DFT results

unsupported 8-cation-layer Hf<sub>0.5</sub>Zr<sub>0.5</sub>O<sub>2</sub> (110) slab cleaved from the monoclinic P21/c phase, alternating Hf and Zr planes, 4 H<sub>2</sub>O adsorbed per 38 Å² cell on each surface by one-shot HSE06 on r2SCAN+rVV10 orbitals and geometries (remark: not checked against measurements; some molecules are loosely bound and turn easily; sensitive to the arrangement of H) → change in ionization potential relative to the bare film (from the bulk VBM, averaged over both surfaces) 0.60 eV
unsupported 8-cation-layer ZrO<sub>2</sub> (-101) slab cleaved from the monoclinic P21/c phase, surface loading of 3 HF for every 35 Å² of each face by one-shot HSE06 on r2SCAN+rVV10 orbitals and geometries (remark: not checked against measurements; sensitive to the arrangement of H) → change in ionization potential relative to the bare film (from the bulk VBM, averaged over both surfaces) 1.30 eV
a free-standing (111) film of 5 cation layers cut from polar orthorhombic (Pca21) HfO2, polar axis c, with 2 × (O replaced by NH) on each face per 45 Å² cell by one-shot HSE06 on r2SCAN+rVV10 orbitals and geometries (remark: not checked against measurements; sensitive to the arrangement of H) → change in ionization potential relative to the bare film (from the bulk VBM, averaged over both surfaces) -1.33 eV